DFT results

formula & case & theory & remark & result \\
\hline
H/O/TiN(111) with a full O layer on the next-layer N sites and an H:O ratio of 1:3, H sitting on O & reaction O-H* + MoCl5 → O-MoCl4* + HCl, 0.93 nm² supercell, gas pressure 10 Pa & transition-state theory on rev-vdW-DF2//r²SCAN+rVV10 & this method missed its lab check on sticking probabilities; the saddle may be that of another motion & log10 of the back-reaction rate constant in s⁻¹ at 250 °C 12.9; decadic logarithm of the reaction probability per incident molecule at 250 °C 0.0 \\
clean Mo(110) & reaction Hf(NMe2)4 → C8H23HfN4* + H* (by C-H scission; Hf(NMe2)4 = tetrakis(dimethylamido)hafnium) at a full inhibitor layer of butanal (bound by butanal → C4H7O* + ½ H2; 5.9 per nm²), 1.54 nm² supercell, gas pressure 10 Pa & transition-state theory on rev-vdW-DF2//r²SCAN+rVV10 & not checked against measurements; a higher saddle may lie on the way; a product has no bond to the surface, and might desorb; with estimated vibrations & log10 of the back-reaction rate constant in s⁻¹ at 250 °C -7.7 \\
clean Ru(0001) & reaction AlMe3 → C3H8Al* + H* (by C-H scission; AlMe3 = trimethylaluminium), 1.01 nm² supercell, gas pressure 10 Pa & transition-state theory on r²SCAN+rVV10 & this method missed its lab check on sticking probabilities; a lower path may exist; other bonds change too; with estimated vibrations & log10 of the back-reaction rate constant in s⁻¹ at 250 °C -0.3 \\
bare amorphous Al2O3 & reaction Ru(EtCp)2 → Ru(EtCp)* + EtCp* (Ru(EtCp)2 = bis(ethylcyclopentadienyl)ruthenium), 1.11 nm² cell, gas at 10 Pa & transition-state theory on optB88-vdW//r²SCAN+rVV10 & r2SCAN+rVV10 missed its lab check on sticking probabilities; one patch of a glass that a learned potential made; the saddle covers only part of the step & log10 of the back-reaction rate constant in s⁻¹ at 250 °C 8.7 \\